Computed values

crystal & symmetry & functional & volume [Å³ per atom] \\
\hline
Ga$_2$Al$_2$S$_2$Te$_3$Se & P1 & GGA-PBEsol & 27.1 \\